{"compound": "sapphire (Al2O3)", "system": "Co_Al center, net spin 1 μB at charge +1 and 0 μB at charge 0", "method": "r²SCAN + one-dimensional multiphonon theory with HSE06 coupling", "remark": "such values missed their lab check badly, and real capture can be far faster", "hole capture cross section by direct multiphonon emission at 300 K for the defect in charge state 0 [cm²]": 1.5e-15}